Calculated properties

r2SCAN run on NbAl3 (I4/mmm), point defect Ge_Al, lowest-energy inequivalent site finished: Bader charge on Ge = -1.37 e, magnetic moment on the Ge atom = 0 Bohr magnetons, Ω_rel = -1.1 Å3, d_min(Ge-Al) = 2.72 Å, d_min(Ge-Nb) = 2.85 Å
r2SCAN run on Ta5N6 (P63/mcm), point defect Ge_N finished: Bader charge on Ge = -0.64 e, magnetic moment on the Ge atom = 0 Bohr magnetons, Ω_rel = 9.7 Å3, d_min(Ge-Ta) = 2.39 Å, d_min(Ge-N) = 2.60 Å